compound	space group	case	theory	atomic volume [Å^3/atom]
Fe$_{3}$GaSi$_{2}$	P6/mmm	biaxially strained by -0.8% in the (0001) plane	r2SCAN	13.3
MnOs$_{2}$Al$_{3}$	Cmmm	-	r2SCAN	13.6
Ba$_{2}$P	Fm-3m	-	PET-OMat-S (machine-learned potential)	38.5
CsLaO$_{2}$	P6$_{3}$/mmc	-	r2SCAN	21.1